Calculated properties

PtSr<sub>5</sub>C<sub>2</sub>S<sub>2</sub> [Cmcm] by r²SCAN => density 4.34 g/cm^3, E<sub>hull</sub> (compound itself excluded from the hull) 129 meV atom⁻¹, E<sub>coh</sub> 4.70 eV/atom, density of states at the Fermi level 0.23 per eV per atom
GaCrMoTe4 [Cm] by r2SCAN+rVV10 (remark: the magnetic order is undecided) => net magnetization 0.43 μB per atom
Mn<sub>2</sub>HfB<sub>4</sub> [Immm], double counting: fixed, bands: r2scan, kelvin: 600 by r2SCAN+DMFT at 600 K with a fixed double counting => magnetic-ion contribution to the states at the poorer edge of the DMFT gap (0 if there is no gap or a wide band sets it) 0.00 %
Mo<sub>4</sub>Al<sub>2</sub>O<sub>9</sub> [P-3c1] by r2SCAN+U => maximum local moment m<sub>max</sub> 1.71 Bohr magnetons, magnetic polarization J 0.00 T, FM stabilisation energy against the most favourable competing order -359 meV per magnetic atom
NiLaKN<sub>2</sub> [Pnma] by r²SCAN => net magnetization 0.00 μB per atom
Ir<sub>2</sub>BaO<sub>5</sub> [P-1] by r²SCAN => mean atomic volume 15.3 Å^3/atom
Y<sub>2</sub>CaS<sub>4</sub> [Cmmm] by r2SCAN+rVV10 => mean atomic volume 24.2 Å^3/atom
ZnCoVTi<sub>2</sub>Si [P4/nmm] by r²SCAN (remark: the magnetic order is undecided) => net magnetization 0.25 μB per atom